Formula, Case, Theory, Remark, Initial-state chemical shift of the O 1s binding energy from its mean in the defect-free film [eV], Initial-state O 1s core-level shift (CLS) from the same atom's binding energy in the pristine structure [eV]
amorphous InGaZnO4 (cooled at 270 K/ps), "O atom (bonded to 3 In and 1 Ga; 3.01 Å from the defect) at an O vacancy holding two H (charge +2; as one H on metal and a hydroxyl; the missing O was bonded to 1 In, 1 Ga and 2 Zn; nearest metals Ga at 1.8 Å, In at 2.1 Å, Zn at 2.4 Å, Zn at 2.5 Å and In at 3.5 Å)", DFT-r2SCAN, "not checked against measurements; a learned potential made the glass; without the cell's charged background, about 0.2 eV higher per unit of positive charge; with the core hole its sign may differ", 0.47, 0.26